Simulation summary

reaction Ir(MeCp)(cod)* + H* → Ir(cod)* + MeCpH* on Ir(111), MeCpH: 1-methylcyclopentadiene, cod: 1,5-cyclooctadiene | r2SCAN+rVV10//rev-vdW-DF2 (remark: this method puts whole depositions too far uphill) | energy change of the surface reaction, each species adsorbed on its own -2.68 eV
CoCl2* + SiI3* -> CoCl* + SiClI3* on Co/Si-terminated CoSi (100) | RPBE//rev-vdW-DF2 (remark: this method puts whole depositions too far uphill; an adsorbate has partly split) | energy change of the surface reaction, each species adsorbed on its own 0.61 eV
amorphous Si3N4 with 4.3 NH2 and 4.3 NH per nm², reaction Hacac → acac* + H* (by O-H scission, opening one of the surface's Si-N bonds; Hacac = acetylacetone (enol)), 1.16 nm² cell | rev-vdW-DF2//r2SCAN+rVV10 (remark: not checked against measurements; its edge-sharing tetrahedra may be unusually reactive; one patch of a glass that a learned potential made; the slab has a lower form) | reaction energy from the separated reactants to the adsorbed products -0.57 eV
AlH(N(CH3)3)* decomposition to AlH* and N(CH3)3* over Pt(111) | rev-vdW-DF2 (remark: this method puts whole depositions too far uphill; a pose with a barely broken bond is lower) | energy change of the surface reaction, each species adsorbed on its own -0.17 eV